DFT results

## a-WO₃, reaction W-O + NH3 → W-NH2 + H-O of one molecule with one W-O bond, typical W–O site, d = 1.69 Å, attacked W coordinated by 6 O, leaving O coordinated by 1 W
rev-vdW-DF2 on r2SCAN+rVV10 geometries results
remark: the same calculation in r2SCAN+rVV10 missed its lab check on reaction energies; a learned potential made the glass; its cells are open ones, with large voids; the search is unsure in glasses with a metal; the attacked bond doesn't fully break
energy change on reaction, starting from the free gas and the gas-free glass (negative when favoured): 0.16 eV

## GaInO₄Zn [P2/m], vacancy-N pair (Vac_In–N_O), Ga and Zn ordered in rows, charge -1, spin 1/2, on the In site with 6 O at a mean 2.19 Å and the O site with 1 Ga and 3 In at a mean 2.15 Å, about C1 symmetry, nucleus: O with 1 N at 1.35 Å, 1 Zn at 2.10 Å and 1 In at 2.31 Å, part of the defect, 1.35 Å from the atom with the most spin
HSE06 results
remark: this charge is never the stable one
¹⁷O isotropic hyperfine coupling constant: -32.9 MHz
anisotropic part b of the ¹⁷O hyperfine interaction (A∥ = a_iso + 2b): -45.5 MHz
nuclear quadrupole coupling constant of ¹⁷O: -11.5 MHz
EFG asymmetry (V_xx − V_yy)/V_zz: 0.32
Voronoi spin population of the atom: 0.254 electrons
PAW-sphere s spin population of the atom: 0.005 electrons

## GeH₂(OH)-SnH₃ + H₂O₂ reaction in water (Ge–Sn bond oxidation, cluster model of GeSn), 3 additional explicit water molecules, 1 M etchant, stepwise oxidation
ωB97M-V/SMD//B3LYP-D4 results
remark: this method missed its lab check
Gibbs free energy of the reactant complex relative to the separated reactants at 25 °C: 23.2 kJ mol⁻¹
Gibbs energy change at 25 °C on going from the separated reactants to transition state 1 (Ge-O formation accompanied by 2 H transfers): 95.9 kJ mol⁻¹
Gibbs free energy of the intermediate (adduct) relative to the separated reactants at 25 °C: 93.0 kJ mol⁻¹
relative free energy ΔG of transition state 2 (Sn–O formation with rupture of Ge–Sn and O–O) at 25 °C with the separated reactants taken as zero: 128.2 kJ mol⁻¹
Gibbs free energy of the product complex relative to the separated reactants at 25 °C: -342.2 kJ mol⁻¹

## amorphous multicomponent oxide with In, Ga and Zn cations in a mole ratio of 3:2:1, O atom (bonded to 3 Ga and 1 Zn; 2.68 Å from the defect) at interstitial H (charge -1; as H on metal; nearest metals In at 1.8 Å, Ga at 2.0 Å, Zn at 2.0 Å, Ga at 2.8 Å and Ga at 3.1 Å)
r²SCAN results
remark: such values missed their lab check; a learned potential made the glass; usually not the lowest form at this charge
oxygen-17 quadrupolar coupling C_Q: -1.89 MHz
electric-field-gradient (EFG) asymmetry η: 0.21

## reaction Al(iPr-amd)(CH3)2* → Al(iPr-amd)(CH3)* + CH3* on Al/Ni-terminated NiAl(110), iPr-amd: N,N'-diisopropylacetamidinate
harmonic transition-state theory on rev-vdW-DF2 results
remark: this method missed its lab check on barriers
log10 of the reactive uptake coefficient per gas-surface collision at T = 300 °C: -1.9

## Ru [P6₃/mmc], O_i–P_Ru defect pair, supercell, N_sites = 96
r²SCAN results
remark: not checked against measurements; only an order of magnitude, with no vibrational entropy
log₁₀ K_eq for the pairing reaction X + Y ⇌ XY at 100 °C (dilute limit, concentrations normalized per host atom): 19.4
log₁₀ K_eq for the pairing reaction X + Y ⇌ XY at 400 °C (dilute limit, concentrations normalized per host atom): 11.1

## the reaction Al(CH3)3Cl* + RuCl(CO)3* → Ru(CH3)Cl(CO)3* + Al(CH3)2Cl* on Al/Ru-terminated RuAl(110)
harmonic transition-state theory on RPBE//rev-vdW-DF2 results
remark: the barrier may be far too high, as the path may not begin at the reactant's lowest pose; only an estimate, as no saddle converged
log10 of the forward reaction rate per site in s⁻¹ at unit coverages and 200 °C: 5.3
log10 of the forward reaction rate per site in s⁻¹ at unit coverages and 300 °C: 6.8
log10 of the forward reaction rate per site in s⁻¹ at unit coverages and 400 °C: 7.8
base-10 logarithm of the per-site reverse rate constant in s⁻¹ at 300 °C and unit coverages: -1.1

## MoO₂Cl₂ on CO/Mo(110) at a precoverage of 7.1 CO/nm², 1.12 nm² surface supercell
rev-vdW-DF2 results
remark: this method missed its lab check on clean surfaces; it may split as it lands
adsorption energy, with more negative values meaning stronger binding: -3.79 eV
adsorption energy penalty vs. the clean surface (positive = weaker binding): 1.20 eV

## aqueous Ge-Si scission with OH⁻ as the etching species (GeH₂(SiH₃)-SiH₃ cluster for SiGe), direct reaction in 1 M etchant without forming an adduct, 6 extra explicit solvent waters
r2SCAN-D4/SMD//B3LYP-D4 results
remark: this method missed its lab check; ωB97M-V's barriers for Ge and SiGe are far above those from measured etch rates
ΔG‡ at 25 °C (maximum rise in G from the reactants or any prior minimum): 127.7 kJ mol⁻¹
log10 of the Eyring rate constant per bond (s⁻¹) at 25 °C and 1 M etchant: -9.6

## zinc blende Ge₀.₅Si₀.₅, Na substitutional on Si, ordered structure, neutral charge state with 1 unpaired electron, defect concentration 1×10²⁰ cm⁻³
HSE06 (partly with r2SCAN force constants) + T-matrix and Boltzmann transport results
remark: the same calculation in r2SCAN missed its lab check; leaves out scattering by the defect's spin or reorientation; the change in the bonds probably reaches beyond the atoms calculated; rough, as its spin state depends on the k-points; the real, disordered material conducts heat much less well; rough, as an atom is too loosely held to be harmonic
mean phonon scattering rate at 0.5 THz due solely to defect-induced IFC changes: 24 ns⁻¹
mean phonon scattering rate at 1 THz due solely to defect-induced IFC changes: 2.2 ns⁻¹
mean phonon scattering rate at 1.5 THz due solely to defect-induced IFC changes: 12 ns⁻¹
mean phonon scattering rate at 2 THz due solely to defect-induced IFC changes: 30 ns⁻¹
mean phonon scattering rate at 3 THz due solely to defect-induced IFC changes: 96 ns⁻¹
mean phonon scattering rate at 4 THz due solely to defect-induced IFC changes: 110 ns⁻¹

## a-SiO₂ (4.1 OH/nm²), band of the bend of OH bonded to Si (mixed with the Si-O stretch of OH bonded to Si; the highest in wavenumber of 3 such; one mode per cell) at the reacting site after the step O-H* + O-MoCl4* → (O)2MoCl3* + HCl (earlier: MoCl5 binds at O-H and loses Cl as HCl), 1.5 nm² supercell
r2SCAN+rVV10 results
remark: such values missed their lab check in r2SCAN+rVV10; one small patch, and a learned potential made the glass; the product may have lower forms
harmonic frequency: 906 cm-1

## amorphous multicomponent oxide with In, Ga and Zn cations in a mole ratio of 3:1:1, O atom (bonded to 1 In, 1 Ga and 1 Zn; 3.70 Å from the defect) at an O vacancy with one H 2.9 Å away (charge -1; as H on metal; the missing O was bonded to 2 In, 1 Ga and 1 Zn; the metals nearest to the vacant site are Ga at 1.4 Å, In at 2.0 Å, In at 2.2 Å, Zn at 2.4 Å and Ga at 3.2 Å)
LAK on r2SCAN geometries results
remark: such values missed their lab check; a learned potential made the glass; the structure isn't a minimum in HSE06; it may ionize in a larger cell; metals trap two of the electrons, and in HSE06 such forms are almost never as stable as charge +1
oxygen-17 quadrupolar coupling C_Q: 4.96 MHz